First-principles data

DFT-PBEsol gives Ga-doped antipolar orthorhombic Pbca ZrO$_{2}$ with 12.5% Ga on the cation sites and 3.12% charge-compensating O vacancies on the O sites (clamped to the polar phase's (111) plane at +2% biaxial strain, in its own lowest orientation, one quasi-random Zr28Ga4O62 cell) (remark: not checked against measurements) a shortest edge length of the pseudo-cubic unit cell of 5.054 angstrom, a median of the three pseudocubic lattice parameters of 5.112 angstrom and a longest edge of the pseudocubic cell of 5.250 angstrom.
DFT-r2SCAN predicts that monoclinic (P21/c) ZrO2 with Sc on 12.5% of the cation sites and compensating vacancies on 3.12% of the O sites (clamped to the polar phase's (111) plane at +2% biaxial strain, in its own lowest orientation, one quasi-random Zr28Sc4O62 cell) (remark: not checked against measurements) has a shortest edge length of the pseudo-cubic unit cell of 5.004 angstrom, a median of the three pseudocubic lattice parameters of 5.150 angstrom and a longest edge of the pseudocubic cell of 5.341 angstrom.